Calculated properties

compound  space group  theory  G [GPa]  Young's modulus [GPa]
BaAcFe2O5  P4/mmm  r2SCAN  70  180